DFT results

We ran AM05 on TiNb5Ga2C2 in Amm2 (on the lattice of Zr5TiGa2C2) and found that its D(E) averaged from about 0.2 eV below to about 0.2 eV above E_F is 0.544 states/eV per atom.
We ran BLYP on tetragonal Ti5Rh4Pt in P4/mmm, No. 123 and found that its D(E) averaged from about 0.2 eV below to about 0.2 eV above E_F is 1.204 states/eV per atom.
We ran LDA on orthorhombic SrCaNi2Al6 in Amm2, No. 38 (constrained to the SrCaPt2Al6 lattice) and found that its D(E) averaged from about 0.2 eV below to about 0.2 eV above E_F is 0.529 states/eV per atom.
When B8 aluminum arsenide ((0001) plane strained biaxially by -2%) is calculated with r²SCAN+D3(BJ), the D(E) averaged from about 0.2 eV below to about 0.2 eV above E_F is 0.186 states/eV per atom, the average electron speed at the Fermi level is 6.215 10⁵ m/s and the average in-plane stress (tensile positive) is -3.546 GPa.
When trigonal NbRe2S4Se2 in P3m1, No. 156 is calculated with rev-vdW-DF2, the D(E) averaged from about 0.2 eV below to about 0.2 eV above E_F is 0.801 states/eV per atom.
When trigonal Hg7Ag2 in P-31m, No. 162 is calculated with LDA, the D(E) averaged from about 0.2 eV below to about 0.2 eV above E_F is 0.322 states/eV per atom.
When Ta2Mn3Ge in R-3m (spins 120° order) is calculated with PBEsol, the D(E) averaged from about 0.2 eV below to about 0.2 eV above E_F is 1.406 states/eV per atom, the largest atomic spin magnetic moment is 0.893 Bohr magnetons and the E − E(FM start) is 60.53 meV per Mn atom.
We ran PBEsol on orthorhombic Fe4Co2PtNi3 in Amm2, No. 38 (P = 9 GPa) and found that its D(E) averaged from about 0.2 eV below to about 0.2 eV above E_F is 0.828 states/eV per atom, its spin polarization P close to the Fermi level is -27.90 % and its largest atomic spin magnetic moment is 2.618 Bohr magnetons.
We ran r²SCAN on Sc6ZnS2 in P-62m and found that its D(E) averaged from about 0.2 eV below to about 0.2 eV above E_F is 1.234 states/eV per atom.
When tetragonal Ti4NiAg in P4/mmm, No. 123 is calculated with LDA, the D(E) averaged from about 0.2 eV below to about 0.2 eV above E_F is 0.712 states/eV per atom.
When tetragonal IrMn2Al3 in P4/mmm, No. 123 is calculated with r²SCAN (remark: doubtful: it relaxed to a cell whose proportions differ from the given one's by over 8%), the D(E) averaged from about 0.2 eV below to about 0.2 eV above E_F is 0.425 states/eV per atom, the spin polarization P close to the Fermi level is -18.83 % and the largest atomic spin magnetic moment is 2.872 Bohr magnetons.
When SnGe in Amm2 (-1.5% uniaxial strain along [100], other dimensions held) is calculated with r²SCAN, the D(E) averaged from about 0.2 eV below to about 0.2 eV above E_F is 0.365 states/eV per atom and the σ_uniaxial (tensile > 0) is -1.731 GPa.
We ran SCAN on Pd2Pb in P63/mmc and found that its D(E) averaged from about 0.2 eV below to about 0.2 eV above E_F is 0.478 states/eV per atom.
We ran HSE03+SOC on Cu in R-3m and found that its D(E) averaged from about 0.2 eV below to about 0.2 eV above E_F is 0.246 states/eV per atom and its average electron speed at the Fermi level is 12.83 10⁵ m/s.
We ran r²SCAN on tetragonal MnFePd2 in I4/mmm, No. 139 (remark: not the ground state) and found that its D(E) averaged from about 0.2 eV below to about 0.2 eV above E_F is 0.575 states/eV per atom, its average electron speed at the Fermi level is 3.992 10⁵ m/s, its spin polarization P close to the Fermi level is -62.88 %, its G_Hill is 55.68 GPa, its Hill Young's modulus E_H is 149.2 GPa and its C11 is 205.0 GPa.
We ran HSE06 on trigonal RuCoPt2Al6 in P3m1, No. 156 and found that its D(E) averaged from about 0.2 eV below to about 0.2 eV above E_F is 0.453 states/eV per atom, its G_Hill is 66.90 GPa, its Hill Young's modulus E_H is 176.6 GPa, its C11 is 247.8 GPa, its C12 is 114.8 GPa and its C13 is 114.3 GPa.
We ran PBEsol on L10 VRh (+2% [100] uniaxial strain) and found that its D(E) averaged from about 0.2 eV below to about 0.2 eV above E_F is 1.106 states/eV per atom, its average electron speed at the Fermi level is 4.265 10⁵ m/s, its strain energy E_s is 5.086 meV/atom and its σ_uniaxial (tensile > 0) is 6.338 GPa.
We ran optB88-vdW on orthorhombic NbV2Pb6 in C222, No. 21 and found that its D(E) averaged from about 0.2 eV below to about 0.2 eV above E_F is 0.804 states/eV per atom, its spin polarization P close to the Fermi level is 5.35 % and its largest atomic spin magnetic moment is 2.148 Bohr magnetons.
When orthorhombic manganese tetraboride in Immm, No. 71 is calculated with OFR2, the D(E) averaged from about 0.2 eV below to about 0.2 eV above E_F is 0.120 states/eV per atom, the spin polarization P close to the Fermi level is -19.90 % and the largest atomic spin magnetic moment is 0.621 Bohr magnetons.
We ran WC on T′-lanthanum cuprate in I4/mmm, No. 139 ([001]–[110] shear strain: +1.8%) and found that its D(E) averaged from about 0.2 eV below to about 0.2 eV above E_F is 0.147 states/eV per atom.
When tetragonal Ba2AgIn4Al3 in P-4m2, No. 115 is calculated with r²SCAN+rVV10 (remark: doubtful), the D(E) averaged from about 0.2 eV below to about 0.2 eV above E_F is 0.336 states/eV per atom.
We ran LDA on trigonal CoNi in P-3m1, No. 164 and found that its D(E) averaged from about 0.2 eV below to about 0.2 eV above E_F is 1.044 states/eV per atom, its average electron speed at the Fermi level is 2.952 10⁵ m/s, its spin polarization P close to the Fermi level is -68.02 % and its largest atomic spin magnetic moment is 1.619 Bohr magnetons. Experiment gives CoNi (Fm-3m) an ordered moment of 1.8 μB (for Co, neutron diffraction).
When tetragonal Y2Pt4ZnGa3 in P-4m2, No. 115 is calculated with PBEsol, the D(E) averaged from about 0.2 eV below to about 0.2 eV above E_F is 0.428 states/eV per atom.
When hexagonal BaZrAs2 in P63/mmc, No. 194 (ε_biax = +1% in the (10-10) plane, all other strains zero) is calculated with r²SCAN, the D(E) averaged from about 0.2 eV below to about 0.2 eV above E_F is 0.153 states/eV per atom, the strain energy E_s is 2.582 meV/atom and the average in-plane stress (tensile positive) is 1.593 GPa.
We ran r²SCAN+SOC on tetragonal Ba2RuPbS6 in P4/mmm, No. 123 and found that its D(E) averaged from about 0.2 eV below to about 0.2 eV above E_F is 0.372 states/eV per atom, its largest atomic spin magnetic moment is 1.999 Bohr magnetons and its maximum magnitude of the site-projected orbital moment is 0.067 Bohr magnetons.
We ran r²SCAN on La2Pd2In in P4/mbm (remark: doubtful) and found that its D(E) averaged from about 0.2 eV below to about 0.2 eV above E_F is 0.529 states/eV per atom.
We ran LDA on tetragonal Sc3Ni2Cd in P4/mmm, No. 123 and found that its D(E) averaged from about 0.2 eV below to about 0.2 eV above E_F is 0.736 states/eV per atom.
We ran LAK on TiTaRe2Mo2 in Imm2 (at 10 GPa) and found that its D(E) averaged from about 0.2 eV below to about 0.2 eV above E_F is 0.951 states/eV per atom.
When tetragonal indium in I4/mmm, No. 139 (+3% [001] uniaxial strain) is calculated with AM05, the D(E) averaged from about 0.2 eV below to about 0.2 eV above E_F is 0.434 states/eV per atom and the average electron speed at the Fermi level is 15.39 10⁵ m/s.
We ran MGGAC on Ni4Cu3Zn in I4/mmm (-1.6% biaxial strain in the (100) plane) (remark: doubtful: the average over energy may be far from the value at the Fermi level itself, and can even change the other way) and found that its D(E) averaged from about 0.2 eV below to about 0.2 eV above E_F is 1.026 states/eV per atom.
We ran PBEsol on orthorhombic Co3Zn2B2 in Cmmm, No. 65 and found that its D(E) averaged from about 0.2 eV below to about 0.2 eV above E_F is 0.763 states/eV per atom, its spin polarization P close to the Fermi level is -33.47 %, its G_Hill is 74.88 GPa, its Hill Young's modulus E_H is 198.1 GPa, its largest atomic spin magnetic moment is 0.851 Bohr magnetons and its ν_VRH is 0.323.
When rhombohedral In4GaP4Bi in R3m, No. 160 is calculated with SOGGA11, the D(E) averaged from about 0.2 eV below to about 0.2 eV above E_F is 0.177 states/eV per atom.